Calculated properties

crystal; space group; system; functional; remark; result
O1 Zr3; P6322; Mo_Zr defect, 1/18 substitution; r2SCAN; -; density of states within about 0.4 eV of the Fermi level 0.628 states/eV per atom
Rh2 Y1 Zn2(101); P4/mbm; t_film = 11.2 Å; PBEsol; -; work function 3.49 eV
As1 C2 Hf4 Sb1(11-20); P-6m2; t_film = 6.7 Å; PBEsol; -; work function 3.89 eV
Ga2 La1 Ni1 Ru1; P4/nmm; -; r2SCAN; -; density of states within about 0.2 eV of the Fermi level 0.708 states/eV per atom
Pt1 S3 Se1 Sn1; Cm; atomically thin sheet, 1 ML; r2SCAN+D3(BJ); -; formation energy -0.46 eV per atom
Na1 Nb1 S6; Cc; neutral Vac_Na defect, calculated in a cell of 32 atoms; HSE06; -; "mean outward shift of the defect site's first shell of neighbours -0.009 Å; largest shift of a host atom 0.239 Å"
Ag3 Al2 Au8(010); Cmmm; t_film = 7.5 Å; r2SCAN+SOC; -; density of states within about 0.2 eV of the Fermi level 0.230 states/eV per atom
Nb2 Pd1 S4 Se2; C2/m; -; PET-MAD-S 1.6 (machine-learned potential); doubtful: it includes the strain energy of another functional's geometry; energy of mixing from PdNb2S6 and PdNb2Se6 in the C2/m structure -5.665 meV/atom
9R-BaSiO3; -; -; PBEsol+D3; -; calculated band gap 3.41 eV
Fe3 Ni5; R3m; -; EAM (force field); -; bulk modulus 197 GPa
Al2 As1 In2 P3; Fmm2; Ge_As defect, 1/4 substitution; r2SCAN+rVV10; -; "calculated widest gap near the Fermi level 1.289 eV; calculated gap between filled and empty levels 0.000 eV"
Co1 Mo5 Ta6; Immm; -; optPBE-vdW; -; calculated band gap 0.00 eV
Ca3Pd2Ag; P4/mmm; neutral Ca vacancy (13-fold site), 24-atom cell, from the pure elements; MACE-MPA-0 (machine-learned potential); -; formation energy 2.01 eV
rhombohedral perovskite LaGaO3; -; Ta_La defect, 1/8 substitution; PBEsol; doubtful: the result may have an error that comes from the set-up or the analysis; largest spin moment on one atom 0.791 μB
Mn1 P1 Pd1(100); P4/nmm; t_film = 9.1 Å; PBEsol; -; calculated band gap 0.00 eV
Bi1 In1 Rh1(110); F-43m; t_film = 20.5 Å; HSE12; -; work function 4.40 eV